Q: What does HSE06 give for BaHgAsH (P4/nmm) ((001) biaxial strain, ε = -0.5%) (remark: doubtful: it relaxed to a cell whose proportions differ from the given one's by over 8%)?
A: The density of states within about 0.2 eV of the Fermi energy is 0.066 states/eV per atom, the strain energy is 0.225 meV atom⁻¹ and the average in-plane stress (tensile positive) is -0.345 GPa.

Task: estimate the vdW-DF-cx result for LaYOs4 (F-43m).
Answer: density of states within about 0.2 eV of the Fermi energy 1.139 states/eV per atom

Q: What does HISS give for Be5Hf (P6/mmm)?
A: The density of states within about 0.2 eV of the Fermi energy is 0.175 states/eV per atom.

Q: What does HSE06 give for MoCuAl (Imma)?
A: The density of states within about 0.2 eV of the Fermi energy is 0.311 states/eV per atom.